First-principles data

Calculations on Sc$_3$Al$_5$O$_{12}$ (No. 230) (gap: G0W0, wavelength: 193, thickness: 500) with r2SCAN with independent particles and G0W0's gap yield a spread of the onset of absorption between polarisations of 0.00 eV, an absorption coefficient at 193 nm of 0.00 per μm, a limiting solar efficiency of a film 500 nm thick of 0.0 %, an electronic permittivity by independent particles of 3.19 and a Abbe number of 67.5.
With r2SCAN, for the best-conducting or the mean polarisation, we obtain for La$_6$FeSn$_2$ (No. 189) (wavelength: 633, thickness: 10) (remark: above a zero of ε1 at 0.44 eV that is too damped to count) an energy of the lowest plasmon for the best-conducting or the mean polarisation of 11.99 eV.
With r²SCAN, we obtain for the (111) surface plane of NiRhB (No. 62) (NM calculation) a surface energy of 2.39 J/m².
Calculations on La$_5$Pt$_6$ (No. 65) with r²SCAN yield a formation energy of -1.23 eV per atom.
Calculations on δ-ammonium bromide with optB86b-vdW yield a formation energy of -0.54 eV per atom. In the lab, NH4Br (solid, Pm-3m) shows a formation enthalpy of -64.57 kcal/mol (298 K).
With Boltzmann equation in the hybrid HSE06, we obtain for MgHg2Se3 (Imm2) (temperature: 300) a mean lattice thermal conductivity at 300 K by the Boltzmann equation in HSE06 of 1.20 W/(m K), a lattice thermal conductivity in its worst direction at 300 K by the Boltzmann equation in HSE06 of 0.79 W/(m K), a ratio of the best direction's lattice thermal conductivity to the worst's at 300 K by the Boltzmann equation in HSE06 of 2.00, a mean width of the phonons, as a share of their frequency, at 300 K by the Boltzmann equation in HSE06 of 5.30 % and a share of the lattice thermal conductivity that is tunnelling between modes at 300 K by the Boltzmann equation in HSE06 of 7.00 %.
With r²SCAN, we obtain for Hf$_4$Al$_3$ (No. 191) a bulk modulus of 122 GPa.
Calculations on inverse perovskite Sr$_3$SbN (gap: G0W0, wavelength: 193, thickness: 500) with an independent-particle absorption spectrum (r2SCAN, shifted to G0W0's gap) yield a calculated height of the onset of absorption above the band gap of 0.05 eV, a refractive index at 193 nm of 0.72 and a birefringence at 193 nm of 0.000.
Calculations on the (210) surface of HfTaN (P4/nmm) with r²SCAN yield a surface energy of 2.38 J/m².
Calculations on Pt2Mo-type MoNi$_2$ with r2SCAN+rVV10 yield a formation energy of -0.04 eV per atom.
With r2SCAN, from the optical spectrum, we obtain for Y$_5$Si$_3$H (No. 193) a plasma energy of the free electrons of 2.14 eV.
With Boltzmann equation in r2SCAN+U, we obtain for Fe$_2$GeO$_4$ (iron orthogermanate) (No. 227) (remark: without scattering by spins) a lattice thermal conductivity in its worst direction at 300 K by the Boltzmann equation in r2SCAN+U of 12.72 W/(m K) and a mean lattice thermal conductivity in r2SCAN+U at 300 K of 13.4 W/(m K).
Calculations on the (001) surface plane of PtSiSb (No. 61) with r²SCAN yield a work function of 5.03 eV.
Calculations on Hf$_3$GeO$_8$ (No. 121) with r²SCAN yield a density of 9.43 g/cm³, an energy above competing phases of 12 meV/atom and a cohesive energy of 7.11 eV/atom.
With r²SCAN, we obtain for Y$_2$AuSi$_3$ (No. 69) a ratio of the second-greatest to the greatest of the three principal plasma energies of 0.99, a share of sunlight that a flat surface absorbs of 49 %, a transmittance of daylight through a film 10 nm thick of 21 %, a plasmonic quality −ε1/ε2 at 633 nm of 0.00, a reflectance at 633 nm of 52 % and a contrast of the reflectance between polarisations at 633 nm of 3 points.
Calculations on Ag2MgSiTe4 (I-42m) with r²SCAN yield a lattice thermal conductivity along a at 300 K by the Boltzmann equation in r2SCAN of 1.32 W/(m K), a lattice thermal conductivity along b at 300 K by the Boltzmann equation in r2SCAN of 1.32 W/(m K), a lattice thermal conductivity along c at 300 K by the Boltzmann equation in r2SCAN of 0.95 W/(m K), a free path beyond which half of the heat is carried at 300 K by the Boltzmann equation in r2SCAN of 29.9 nm, a mean lattice thermal conductivity with one isotope of each element at 300 K by the Boltzmann equation in r2SCAN of 1.22 W/(m K) and a share of the heat-carrying phonons' scattering that is by four-phonon collisions at 300 K by the Boltzmann equation in r2SCAN of 25.1 %.